Calculations on Sr2NpZrO6 (C2/m) with HSE06 yield a calculated minimum vertical gap between the valence and conduction bands of 3.76 eV.

Calculations on Tl4AgNp3O12 (Im-3m) with r2SCAN yield a DOS at the Fermi level (SOC included) of 0.70 per eV per atom.